Computed values

[PBEsol] IrPtSn4 (space group P4/mmm), (101)-oriented surface, slab thickness = 14.8 Å: surface energy = 0.8 J/m2
[r2SCAN] Nb2SnPb3 (space group Fdd2): volume per atom = 24 Å3/atom
[PBEsol] CaMg4Au2 (space group P4_2/mnm): electronic density of states near the Fermi level (within about 0.4 eV) = 0.424 states/eV per atom, shear modulus (VRH average) = 24.41 GPa, Hill Young's modulus E_H = 63.72 GPa, single-crystal elastic constant C11 = 73.19 GPa, single-crystal elastic constant C12 = 36.59 GPa, single-crystal elastic constant C13 = 48.44 GPa
[HSE06] NaAcPo2 (space group R-3m), (11-20) surface, 12.0 Å film: electron affinity χ = 2.8 eV
[LDA] L10 AuCu, tungsten substitutional on copper (WCu), 1 out of 16: electronic density of states near the Fermi level (within about 0.4 eV) = 0.366 states/eV per atom
[vdW-DF-cx] Pd2AsTe (space group P2_1/c): calculated bandgap energy = 0.0 eV
[rev-vdW-DF2] Pt2Si (space group P31m), iron substitutional on platinum (FePt) (11-fold site), 1 out of 18 (remark: doubtful: it includes the strain energy of another functional's geometry): ΔE_sub = 0.8 eV
[LDA] Zr2O (space group P4_2/mnm), (001)-oriented surface, slab thickness = 9.8 Å: electron work function = 3.5 eV
[r2SCAN] PtCoGe, slab cut parallel to the (010) plane, approximately 9 Å thick, indexed in the ordered unit cell, with Ni on the outermost Co sites: calculated bandgap energy = 0.0 eV
[PBEsol] Zr4NiGa (space group P4/mcc) (remark: without LO-TO splitting): ω_max(Γ) = 242 cm⁻¹
[PET-OMat-S (machine-learned potential)] Ti6CN3 (space group P21/m): volume per atom = 11 Å3/atom
[HSE06] ScIrCoB2 (space group I-4m2), neutral iridium-on-cobalt antisite defect (IrCo), 25-atom cell, chemical potentials of the pure elements (remark: doubtful: it includes the strain energy of another functional's geometry): formation energy = -0.8 eV